compound & symmetry & case & method & remark & defect formation energy [eV] \\
\hline
WTiMo₂Se₈ & #25 & neutral vacancy on the selenium sublattice (V_Se) (next to 2 Mo and 1 Ti), 24 atoms per supercell, pure elements as reference & rVV10 & - & 2.1 \\
ScZnIn₂ & #63 & neutral vacancy on the indium sublattice (V_In), 32 atoms per supercell, pure elements as reference & DFT-HSE06 & doubtful: it includes the strain energy of another functional's geometry & 1.3 \\
Y₂Pd₄Ga₃Ge & #115 & neutral palladium-on-gallium antisite (Pd_Ga) (5-fold site), 30 atoms per supercell, pure elements as reference & PET-OMat-S (machine-learned potential) & - & 0.9 \\
MgLa₂FeO₆ & #148 & neutral vacancy on the iron sublattice (V_Fe), 40 atoms per supercell, pure elements as reference & DFT-PBEsol & - & 7.2 \\
TiNbWRu & #47 & neutral vacancy on the ruthenium sublattice (V_Ru), 32 atoms per supercell, pure elements as reference & DFT-PBEsol & - & 3.4 \\
Fe2CoNi & Cm & neutral Ni vacancy, 36-atom cell, from the pure elements & DFT-r2SCAN & doubtful: the cells may differ in a second way, such as a distortion that only some of them made, so their differences needn't come from the stated change & 1.6 \\
SrNiH₆ & #166 & neutral native hydrogen interstitial (Hᵢ), 32 atoms per supercell, pure elements as reference & DFT-PBEsol & - & 0.8 \\
Nb6Si5 & C2/c & neutral Nb vacancy (5-fold site), 44-atom cell, Si-rich & DFT-PBEsol & - & 1.4 \\
ordered Ga₀.₇₅Al₀.₂₅P₀.₆₂₅As₀.₃₇₅ & #6 & neutral vacancy on the gallium sublattice (V_Ga) (site 3 of 6), 32 atoms per supercell, pure elements as reference & PET-OMat-S+D3(BJ) (machine-learned potential) & - & 3.3 \\
CdFe₂O₄ & #141 & neutral vacancy on the oxygen sublattice (V_O), 28 atoms per supercell, pure elements as reference & BLYP & doubtful: it includes the strain energy of another functional's geometry & 2.8 \\
Li5CrCl8 & Cmmm & neutral Cr-on-Li antisite (site 2 of 2), 28-atom cell, from the pure elements & PET-OMat-S (machine-learned potential) & - & 3.1 \\
TiMoPd₆ & #25 & neutral vacancy on the palladium sublattice (V_Pd) (site 3 of 4), 32 atoms per supercell, pure elements as reference & DFT-HSE06 & doubtful: it includes the strain energy of another functional's geometry & 2.1 \\
SiSn & C2 & neutral Sn vacancy (site 3 of 3), 30-atom cell, Sn-rich & DFT (LDA) & doubtful: it includes the strain energy of another functional's geometry & 2.7 \\
SrNi3Si2 & P63/mmc & neutral B interstitial, 36-atom cell, from the pure elements & DFT-r2SCAN & doubtful & 1.6 \\
Ni₆AlTe₂ & #8 & neutral native aluminum interstitial (Alᵢ), 36 atoms per supercell, pure elements as reference & DFT (LDA) & doubtful: it includes the strain energy of another functional's geometry & -0.1 \\
La₂CuZnSi₂ & #187 & neutral vacancy on the silicon sublattice (V_Si) (next to 3 Zn), 24 atoms per supercell, pure elements as reference & DFT-r2SCAN & - & 2.5 \\
RhPdIn2 & P4/mmm & neutral Pd-on-Rh antisite, 32-atom cell, from the pure elements & r²SCAN+SOC & doubtful: it includes the strain energy of another functional's geometry & 0.0 \\
Mo₃ReS₅Se₃ & #8 & neutral vacancy on the sulfur sublattice (V_S) (site 1 of 5), 24 atoms per supercell, pure elements as reference & r²SCAN+rVV10 & doubtful: the cells may differ in a second way, such as a distortion that only some of them made, so their differences needn't come from the stated change & 3.4 \\
Ca₂Pt₃NiGe₄ & #115 & neutral vacancy on the germanium sublattice (V_Ge) (site 2 of 3), 30 atoms per supercell, pure elements as reference & DFT-HSE06 & doubtful: it includes the strain energy of another functional's geometry & 1.2 \\
CuSeO₄ & #15 & neutral helium in an interstitial position (Heᵢ), 36 atoms per supercell, pure elements as reference & DFT (LDA) & doubtful: it includes the strain energy of another functional's geometry & 0.1 \\
ordered Hg₀.₂Zn₀.₈S₀.₆Te₀.₄ & #8 & neutral vacancy on the sulfur sublattice (V_S) (site 2 of 3), 30 atoms per supercell, pure elements as reference & DFT (LDA) & doubtful: it includes the strain energy of another functional's geometry & 3.8 \\
Sc₂TiZnN & #123 & neutral vacancy on the scandium sublattice (V_Sc), 30 atoms per supercell, pure elements as reference & BLYP & doubtful: it includes the strain energy of another functional's geometry & 2.5 \\
YGa₄Al & #51 & neutral native aluminum interstitial (Alᵢ), 48 atoms per supercell, pure elements as reference & DFT-r2SCAN & doubtful: it includes the strain energy of another functional's geometry & 0.0 \\
Cs₂NbSBr₅ & #107 & neutral bromine-on-sulfur antisite (Br_S), 36 atoms per supercell, pure elements as reference & DFT-PBEsol & - & -0.4 \\